{"compound": "Cu2ZnSiS4", "space_group": "Pc", "system": "P on Si's site, in the growth that favours it most", "method": "r²SCAN with HSE06 band edges", "defect formation energy of the +1 charge state for E_F at the valence band edge [eV]": -0.19, "defect formation energy of the 0 charge state for E_F at the valence band edge [eV]": 1.47, "defect formation energy of the -1 charge state for E_F at the valence band edge [eV]": 3.33, "defect formation energy of the -2 charge state for E_F at the valence band edge [eV]": 6.24, "defect formation energy of the -3 charge state for E_F at the valence band edge [eV]": 9.55}